First-principles data

According to PBEsol, InAuNi2 in P4/mmm has an incompressibility of 171 GPa.
At the HSE06 level, Heusler AlIr2Mn in Fm-3m shows a calculated bandgap energy of 0.00 eV.